Within GGA-PBEsol, a (110) slab of NiAlP (nickel aluminum phosphide) (F-43m, no. 216) (3.8 Å slab) is found to have a surface energy of 1.35 J/m².
the Sr2GeNAs (010) surface (P21/m, no. 11) (7.9 Å slab) was studied in LDA (remark: doubtful: it includes the strain energy of another functional's geometry), where its surface energy equals 0.74 J/m².
Within r²SCAN, the InGa4P4Sb (100) surface (Imm2, no. 44) (4.0 Å slab) is found to have a surface energy of 0.55 J/m².
Within r²SCAN, the (001) surface of PdPtAs4 (P21/c) (12.0 Å film) is found to have a surface energy of 1.05 J/m².
A (11-20) slab of Zr-Ni-Sn compound Zr2Ni3Sn2 (R3m, no. 160) (10.9 Å slab) was studied in GGA-PBEsol, where its surface energy equals 1.79 J/m².
Within GGA-PBEsol, a (10-10) slab of Yb-Ni-Al compound YbNiAl (P-62m, no. 189) (5.7 Å slab) is found to have a surface energy of 1.42 J/m².
A (010) slab of Ta-V-Mo compound Ta3V2Mo3 (Immm, no. 71) (11.2 Å slab) was studied in GGA-PBEsol, where its surface energy equals 2.88 J/m².
Within LDA (VWN), a (010) slab of ZrTiPt2Si2 (zirconium titanium platinum silicide) (Pmc21, no. 26) (22.3 Å slab) (remark: doubtful: it includes the strain energy of another functional's geometry) is found to have a surface energy of 2.64 J/m².
Within PET-MAD-S 1.6 (machine-learned potential), a (001) slab of Hf2ZnC (hafnium zinc carbide) (Cmcm, no. 63) (6.7 Å slab) is found to have a surface energy of 1.90 J/m².
A (100) slab of Ba2SrFeO6 (barium strontium iron oxide) (I4/m, no. 87) (8.8 Å slab) was studied in GGA-PBEsol, where its surface energy equals 0.97 J/m².
Within GGA-PBEsol, a (100) slab of BeCdSe2 (beryllium cadmium selenide) (Pmn21, no. 31) (5.8 Å slab) is found to have a surface energy of 0.40 J/m².
A (110) slab of Mg-W-Rh compound MgWRh2 (P4/mmm, no. 123) (10.1 Å slab) was studied in r2SCAN+SOC, where its surface energy equals 2.10 J/m².
The (110) surface of Zr3Fe (P4/mmm) (6.8 Å film) was studied in EAM (force field), where its surface energy equals 1.78 J/m².
The (110) surface of ZnSiSb2 (I-42d) (12.8 Å film) was studied in MS1 (remark: doubtful: it includes the strain energy of another functional's geometry), where its surface energy equals 0.64 J/m².
Within PET-OMat-S (machine-learned potential), a (010) slab of La5NiTe2 (lanthanum nickel telluride) (Pbam, no. 55) (12.5 Å slab) is found to have a surface energy of 0.61 J/m².
Within r2SCAN+SOC, a (110) slab of Zr-Pd-Ag compound ZrPdAg (I4mm, no. 107) (12.3 Å slab) (remark: doubtful: it includes the strain energy of another functional's geometry) is found to have a surface energy of 1.49 J/m².
Within PET-MAD-S 1.6 (machine-learned potential), a (100) slab of SrMg2PtGe (strontium magnesium platinum germanide) (I4mm, no. 107) (4.4 Å slab) is found to have a surface energy of 0.92 J/m².
A (100) slab of U-Pt-In compound U2Pt2In (P4/mbm, no. 127) (3.8 Å slab) was studied in PET-OMat-S (machine-learned potential) (remark: not the ground state), where its surface energy equals 1.34 J/m².
Within HSE, the CaB2C2 (100) surface (I4/mcm, no. 140) (5.3 Å slab) is found to have a surface energy of 2.47 J/m².
Within GGA-PBEsol, a (001) slab of Nb-Mo compound Nb2Mo (I4/mmm, no. 139) (14.6 Å slab) is found to have a surface energy of 2.85 J/m².
A (101) slab of U2BiN2 (uranium bismuth nitride) (I4/mmm, no. 139) (3.7 Å slab) was studied in PET-OMat-S (machine-learned potential), where its surface energy equals 1.05 J/m².
Within HISS, the TlHBr2 (100) surface (I4/mcm, no. 140) (7.3 Å slab) (remark: doubtful: it includes the strain energy of another functional's geometry) is found to have a surface energy of -0.01 J/m².
Within PET-MAD-S 1.6 (machine-learned potential), a (100) slab of Cs2ZnSnTe4 (cesium zinc tin telluride) (I-42m, no. 121) (18.0 Å slab) is found to have a surface energy of 0.20 J/m².
Within r²SCAN, the (010) surface of Na2Cu2ZrS4 (C2/m) (3.7 Å film) is found to have a surface energy of 0.40 J/m².